Calculated properties

- AgCu8 (space group I4/mmm): BEEF-vdW ΔEf 0.04 eV per atom
- YZr2N3 (space group P-3m1): DFT-r2SCAN ΔEf -1.97 eV per atom
- Ca3Ga6BiSb2 (calcium gallium bismuth antimonide) (space group No. 12): PET-OMat-S (machine-learned potential) ΔEf -0.38 eV per atom
- MoNb5N6 (molybdenum niobium nitride) (space group No. 189): DFT-r2SCAN ΔEf -1.15 eV per atom
- Al4AsSb3 (space group No. 38): PET-OMat-S (machine-learned potential) ΔEf -0.21 eV per atom
- CaSiF6 (space group R-3): RPA@r2SCAN ΔEf -3.72 eV per atom; vs measured: CaSiF6 (tetragonal): formation enthalpy = -2824 kJ/mol, or -3.659 eV/atom (298.15 K)
- GeNi2Pt2Si (space group No. 99): r2SCAN-L ΔEf -0.45 eV per atom
- ZrSnSe4 (space group P2/m): SOGGA (remark: doubtful: it includes the strain energy of another functional's geometry) ΔEf -0.77 eV per atom
- Ir3Li3SiSn2Ti3 (space group No. 44): r2SCAN+D3(BJ)-ATM ΔEf -0.84 eV per atom
- Ga3GeMg6Si2 (space group No. 5): BEEF-vdW ΔEf -0.09 eV per atom
- intermetallic Zr4PdZn (space group No. 123): r2SCAN+D3(BJ) ΔEf -0.37 eV per atom
- C6HfNb3Si2 (space group No. 156): MACE-MPA-0 (machine-learned potential) ΔEf 0.00 eV per atom